PBEsol on r2SCAN+rVV10 geometries gives a substrate-free ZrO$_2$ film 6 cation layers thick, cut parallel to the (110) plane of the tetragonal P42/nmc crystal (indexed on a 3.6 × 3.6 × 5.2 Å cell, with 2 HCl taken up on each face per 26 Å² cell) (remark: not checked against measurements; it may have no barrier to the lower form; sensitive to the arrangement of H; only metastable) a magnitude of the difference between its faces' vacuum levels of 0.01 eV.